Computed values

- TiTaVO₆ in P4₂nm, tetragonal: HSE06 computed band gap 2.51 eV
- Ta6CoSb in Pm-3: r²SCAN net moment 0.00 μB per atom
- Co3BeSi4 in R3m: r²SCAN logarithmic mean energy of the phonons that couple 23.8 meV, London penetration depth without defects in r2SCAN 53 nm, coherence length without defects in r2SCAN 95 nm, spread of the superconducting gap over the Fermi surface in r2SCAN 65 %, product of λ and the phonons' mean square energy in r2SCAN 596 meV²
- K8Bi3Ta5O24 in R3: G₀W₀@r²SCAN, with spin-orbit coupling where it matters, averaged at 300 K, over all directions mean electron mass by G0W0 0.74 mₑ
- MnCu3 in I4/mmm, (114) surface: r²SCAN surface energy 1.53 J/m²
- Tm₂ZrO₅ in C2/m, monoclinic: r²SCAN0 energy of formation -3.92 eV per atom
- NaAuGa2Te4 in I-4: r²SCAN electronic permittivity by r2SCAN 9.73
- Mg₇Ge₂Bi₂ in P-4m2, tetragonal: HSE06 computed band gap with spin-orbit coupling 0.43 eV, energy above competing phases 15 meV/atom